Computed values

Compound	Space group	Functional	Result
Ti4Ni3Ru	P4/mmm	DFT-r2SCAN	mean Bader charge (Ti) 1.35 e; mean Bader charge (Ni) -1.21 e; mean Bader charge (Ru) -1.74 e
CuAl	Cmcm	DFT-r2SCAN	permittivity at 633 nm (ε1) -8.5; permittivity at 633 nm (ε2) 17